Computed values

## baddeleyite (ZrO2), Ir(Zr) center, charge +2, spin 3/2, about C1 symmetry, nucleus: Zr with 7 O at 2.04 to 2.25 Å, 3.23 Å from the atom with the most spin
PBEsol on HSE06 geometries results
remark: hardly checked against measurements for such a metal; the isotropic part is numerically unsure by about 3 MHz; the isotropic part lacks core polarization
⁹¹Zr isotropic hyperfine coupling constant: -6.18 MHz